Simulation summary

1. bare, unpassivated (100) TiN, S atom (bonded to Ti of the surface) of adsorbed atomic S, adsorbed at an areal density of 0.86/nm²: PBEsol ΔSCF on r²SCAN+rVV10 geometries (remark: its lab check passed, but had no case like this; a bond of the surface opens) S 2p3/2 BE (vs. EF, one-point calibration to experiment) 160.05 eV
2. bare Pnma-NiSi(010) (shortest cell edge along b), S atom (in F2S; bonded to 2 F, and to Ni of the surface) of reacted SF4 (split into F2S (on Ni) and 2 × F (on Si)), adsorbed at an areal density of 0.89/nm²: r²SCAN ΔSCF on r²SCAN+rVV10 geometries (remark: its lab check passed, but had no case like this; the thin slab distorts; the surface is metastable, as it has a lower form; other products may be lower) S 2p3/2 BE (vs. EF, one-point calibration to experiment) 164.86 eV